Computed values

[rev-vdW-DF2//r²SCAN+rVV10] NH2-terminated α-cristobalite SiO2(101) (4.9 NH2/nm²), reaction N-H* + MoCl5 → N-MoCl4* + HCl, 1.63 nm² supercell (remark: r2SCAN+rVV10 missed its lab check on barriers; the slab has a lower form; the surface is metastable, as it has a lower form): reaction barrier from the adsorbed state = 0.52 eV, ETS − E(separated reactants) = -0.90 eV
[HSE06-D3(BJ)//r²SCAN+rVV10] F-Si(100) surface (2×1, 1 F on each dimer atom), etch step F2(g) → F (on a further Si and a further Si) + F (on a further Si), with the surface's Si-Si parted (the first reaction of F2 near the C-Si back bond of (*Si)CF3; once the site has reacted with 2 F2; C in place of the reacting Si atom), 1.18 nm² surface cell (remark: r2SCAN+rVV10 missed its lab check on barriers; another bond may react more easily; the saddle may be that of another motion): activation energy Ea with respect to the adsorbed reactant state = 0.12 eV, relative TS energy (separated reactants = 0) = 0.07 eV, backward activation energy Ea,b = 5.42 eV, overall energy barrier (largest rise from any state to a later one) = 0.12 eV